Simulation summary

[r²SCAN] Hf2CSn [R3m], (11-20) surface, 6.6 Å film: average distance from each atom to its closest neighbor = 2.357 Å, separation of the film's two opposite outermost atomic planes = 4.950 Å, minimum interatomic distance = 2.105 Å
[r²SCAN] ScInAl [P-6m2], (11-20) surface, 13.9 Å thick film: average distance from each atom to its closest neighbor = 2.842 Å, separation of the film's two opposite outermost atomic planes = 12.21 Å, minimum interatomic distance = 2.687 Å